Calculated properties

optB88-vdW//rev-vdW-DF2 gives the reaction CH3C(CH2)C(CH3)CH3* → dmbd* + H* on Ru(10-15) (dmbd: 2,3-dimethylbutadiene) (remark: the same calculation in rev-vdW-DF2 missed its lab check) an energy barrier for the surface reaction from the adsorbed initial state of 0.09 eV.